{"formula": "InBi", "sg": "P4/nmm", "case": "(100) surface, 9.8 Å film", "xc": "DFT (PBEsol)", "remark": "doubtful", "density of states N(E) averaged over approximately E_F ± 0.2 eV [states/eV per atom]": 0.395}
{"formula": "Ba2SrZn", "sg": "P4mm", "xc": "vdW-DF2", "density of states N(E) averaged over approximately E_F ± 0.2 eV [states/eV per atom]": 1.266, "Fermi velocity averaged over the Fermi surface [10⁵ m/s]": 2.970}
{"formula": "Sr-Ca-Ag compound Sr2CaAg6", "sg": "P6/mmm", "case": "(10-10)-oriented surface, film thickness 14.1 Å", "xc": "DFT (r2SCAN)", "density of states N(E) averaged over approximately E_F ± 0.2 eV [states/eV per atom]": 0.331}
{"formula": "Ti-Ni compound TiNi8", "sg": "I4/mmm", "xc": "DFT (r2SCAN)", "density of states N(E) averaged over approximately E_F ± 0.2 eV [states/eV per atom]": 0.855, "spin polarization near the Fermi level [%]": -62.44, "largest local spin magnetic moment μ_spin [μ_B]": 0.544}